Computed values

Task: estimate the a learned potential (on structures that it relaxed and DFT didn't) result for α-cristobalite GeO2 in P41212 (ion: H, by: interstitial, directions: 3).
Answer: ML-potential 3D percolation barrier for interstitial H migration 0.61 eV

Task: estimate the a learned potential (on structures that it relaxed and DFT didn't) result for FeVO4 in P-43m (ion: H, by: interstitial, directions: 3).
Answer: ML-potential 3D percolation barrier for interstitial H migration 0.14 eV

Q: What does a learned potential (on structures that it relaxed and DFT didn't) give for InAsO3 in Pnma (ion: H, by: interstitial, directions: 3)?
A: The ML-potential 3D percolation barrier for interstitial H migration is 0.63 eV.

Task: estimate the a learned potential (on structures that it relaxed and DFT didn't) result for lithium gallate (LiGaO2) in I41/amd (ion: H, by: interstitial, directions: 3).
Answer: ML-potential 3D percolation barrier for interstitial H migration 0.70 eV

Q: What does a learned potential (on structures that it relaxed and DFT didn't) give for Sr3Ca3Mn5TiO18 in P3 (ion: H, by: interstitial, directions: 3)?
A: The ML-potential 3D percolation barrier for interstitial H migration is 0.63 eV.

Task: estimate the a learned potential (on structures that it relaxed and DFT didn't) result for sodium peroxide (Na2O2) in Cmce (ion: H, by: interstitial, directions: 3).
Answer: ML-potential 3D percolation barrier for interstitial H migration 0.63 eV

Task: estimate the a learned potential (on structures that it relaxed and DFT didn't) result for garnet-type Ca3Ga2Ge3O12 (ion: H, by: interstitial, directions: 3).
Answer: ML-potential 3D percolation barrier for interstitial H migration 0.56 eV